Calculated properties

[PBEsol+SOC] InRhF6 (space group R-3, rhombohedral), substitutional Ru impurity at the Rh site (RuRh), on 1 of 4 sublattice sites (remark: doubtful): net spin moment of the cell = 0.419 μB, largest spin moment on one atom = 0.355 μB, largest orbital moment on one atom, in size = 0.243 μB
[GGA-PBEsol] (10-10)-oriented thallium cobalt trichloride surface (space group P6_3/mmc, hexagonal), 17.6 Å slab: density of states within about 0.2 eV of the Fermi level = 0.814 states/eV per atom, spin polarisation near the Fermi level = -91.04 %, largest spin moment on one atom = 2.434 μB
[HSE] TiMo11 (space group C2/m): density of states within about 0.4 eV of the Fermi level = 0.430 states/eV per atom
[GGA-PBEsol] B2NP (space group P-4m2, tetragonal): elastic constant C13 = 125.9 GPa, elastic constant C33 = 477.5 GPa, elastic constant C44 = 236.9 GPa, Poisson's ratio (Hill average) = 0.157, Vickers hardness (empirical estimate) = 31.83 GPa, longitudinal speed of sound in a polycrystal = 12.64 km/s
[SG4] Mg2Cd3S3Se2 (space group Imm2), (100) surface, 6.2 Å film: electron affinity = 3.71 eV
[r²SCAN] (100)-oriented SrRh2As2 surface (space group I4/mmm, tetragonal), 6.0 Å slab: surface energy = 1.11 J/m²
[r²SCAN] tin arsenide, (100)-cut slab, approximately 8 Å thick, with Ga on the outermost Sn sites: work function = 4.68 eV
[r²SCAN+rVV10+SOC] FrAgF5 (space group C2/m): density of states within about 0.2 eV of the Fermi level = 0.076 states/eV per atom
[MACE-MPA-0+D3(BJ) (machine-learned potential)] ordered Hf0.5Ti0.5O2 (space group Pnc2, orthorhombic), neutral vacant O site (VO) (next to 1 Hf and 2 Ti), 24-atom simulation cell, with respect to the elemental phases: formation energy = 5.79 eV
[GGA-PBEsol] CaYPd6 (space group P-6m2, hexagonal): density of states within about 0.4 eV of the Fermi level = 0.782 states/eV per atom
[HISS] TaTiCo4Al10 (space group C2/m): calculated band gap = 0.00 eV
[r²SCAN] HfZrTa4Al2C8 (space group P1, triclinic): density = 10.60 g/cm³, mean distance to the nearest neighbour = 2.201 Å, lattice constant a = 5.475 Å, lattice constant b = 6.323 Å, lattice constant c = 6.329 Å, mean distance from Hf to its 6 nearest neighbours = 2.256 Å
[r²SCAN] Sr2Rh5Ge4 (space group Fmmm), Al substituting for Ge, 1 in 12: density of states within about 0.4 eV of the Fermi level = 0.364 states/eV per atom
[SCAN+rVV10] AgNi5Te8 (space group I-4m2), neutral Ag-on-Ni antisite (4-fold site), 28-atom cell: density of states within about 0.4 eV of the Fermi level = 0.591 states/eV per atom
[WC] (101)-oriented YScAs surface (space group P4/nmm, tetragonal), 10.8 Å slab: density of states within about 0.2 eV of the Fermi level = 1.253 states/eV per atom
[DFT-LDA] Y2ScIn2 (space group P4/mbm): density of states within about 0.2 eV of the Fermi level = 1.020 states/eV per atom
[WC] (100)-oriented BeZn3Se4 surface (space group I-42m, tetragonal), 5.5 Å slab: ionization potential = 5.63 eV
[BEEF-vdW] HfTiGe (space group P-62m): density of states within about 0.2 eV of the Fermi level = 0.541 states/eV per atom
[GGA-PBEsol] TaTiNb5V5 (space group P2/m): formation energy = 0.07 eV per atom
[PET-OMat-S (machine-learned potential)] Ta4Cr3 (space group P6/mmm, hexagonal): formation energy = -0.05 eV per atom
[r²SCAN+SOC] Zr2PdAu3 (space group P4mm, tetragonal), neutral interstitial B (B_i), periodic cell with 24 atoms: density of states within about 0.4 eV of the Fermi level = 0.401 states/eV per atom
[OFR2] fcc silver, Lu substitutional (LuAg), on 1 of 27 sublattice sites: density of states within about 0.4 eV of the Fermi level = 0.314 states/eV per atom
[GGA-PBEsol] lithium orthotantalate (space group P2/c, monoclinic), substitutional Pt impurity at the Li site (PtLi) (site 3 of 3), on 1 of 12 sublattice sites: net spin moment of the cell = 0.998 μB, largest spin moment on one atom = 0.585 μB
[MS-B86bl] Ag5Al7 (space group Pm), neutral Ag vacancy (site 3 of 4), 24-atom cell: density of states within about 0.4 eV of the Fermi level = 0.298 states/eV per atom